First-principles data

We ran r2SCAN+rVV10 on a Pca2_1 HfO2 (100) slab in vacuum (6 cation layers) (polar direction c, strained -1.5% along both in-plane directions, no surface passivation) (remark: not checked against measurements) and found that its bulk-normalized polar displacement at the slab center (component along the bulk polarization) is 87 %, its absolute in-plane polar displacement of the cations with respect to the anions at mid-film is 0.267 Å and its magnitude of the out-of-plane cation–anion polar displacement at the film center is 0.000 Å.

We ran r2SCAN+rVV10 on a Pca2_1 ZrO2 (101) slab in vacuum (8 cation layers) (polar c axis, 1 NH substituting for O per face in a 37 Å² surface cell) (remark: not checked against measurements; it may have no barrier to the lower form; only metastable) and found that its bulk-normalized polar displacement at the slab center (component along the bulk polarization) is 55 %, its absolute in-plane polar displacement of the cations with respect to the anions at mid-film is 0.164 Å and its polar displacement of cations relative to anions at the film center, toward the positive surface is 0.065 Å.

We ran r2SCAN+rVV10 on a Pca2_1 Hf0.5Zr0.5O2 (111) slab in vacuum (8 cation layers) (polar axis [001], Hf planes alternating with Zr planes, adsorbed F⁻ (positive face) and F on O sites (negative face), each at a coverage of 1 per 45 Å²) (remark: not checked against measurements) and found that its bulk-normalized polar displacement at the slab center (component along the bulk polarization) is 104 %, its absolute in-plane polar displacement of the cations with respect to the anions at mid-film is 0.241 Å and its polar displacement of cations relative to anions at the film center, toward the positive surface is 0.177 Å.